Mg<sub>2</sub>SnS<sub>3</sub> (space group No. 164), (10-10) facet, 9.8 Å thick layer | optB86b-vdW (remark: doubtful: it includes the strain energy of another functional's geometry) | E<sub>surf</sub> 0.91 J/m^2